Computed values

r²SCAN+rVV10 predicts that a free-standing (111) slab of polar orthorhombic (Pca21) ZrO2 with 5 cation layers (ε_biaxial = -1.5%, 1 OH⁻(ads) on P+ and 1 H⁺(ads) on P− per cell of area 44 Å², polar axis ∥ [001]) (remark: not checked against measurements) has an effective coordination number in cation layer 1 (counted from the polarization's positive face) of 6.1, an effective coordination number in cation layer 2 (counted from the polarization's positive face) of 6.7, an effective coordination number in cation layer 3 (counted from the polarization's positive face) of 6.8, an effective coordination number in cation layer 4 (counted from the polarization's positive face) of 6.8 and an effective coordination number in cation layer 5 (counted from the polarization's positive face) of 5.9.

r²SCAN+rVV10 predicts that a free-standing (010) slab of polar orthorhombic (Pca21) Hf0.5Zr0.5O2 with 8 cation layers (polar direction c, Hf/Zr/Hf/Zr plane sequence, each surface loses 2 O per 27 Å² cell and gains 2 F per O lost) (remark: not checked against measurements) has an effective coordination number in cation layer 1 (counted from the surface, mean of both faces) of 6.7, an effective coordination number in cation layer 2 (counted from the surface, mean of both faces) of 6.5, an effective coordination number in cation layer 3 (counted from the surface, mean of both faces) of 6.7 and an effective coordination number in cation layer 4 (counted from the surface, mean of both faces) of 6.7.